amorphous In-Ga-Zn-O (In:Ga:Zn = 3:1:2), O atom (bonded to 3 In at 2.05 to 2.13 Å), undefected host, quenched structure no. 7; HSE06 on r2SCAN geometries (remark: such values missed their lab check; a learned potential made the glass); ¹⁷O NMR quadrupolar coupling parameter C_Q 3.85 MHz
low-density a-InGaZnO4 (ρ = 5.53 g/cm³), O atom (bonded to 2 In and 2 Zn; 3.40 Å from the defect) at an O vacancy holding two H (charge +2; as one H on metal and a hydroxyl; the missing O was bonded to 3 In and 1 Ga; nearest metals Ga at 1.9 Å, In at 2.3 Å, In at 2.4 Å, In at 2.6 Å and In at 3.5 Å); HSE06 on r2SCAN geometries (remark: such values missed their lab check; a learned potential made the glass; includes a lasting rearrangement of the glass); ¹⁷O NMR quadrupolar coupling parameter C_Q 3.37 MHz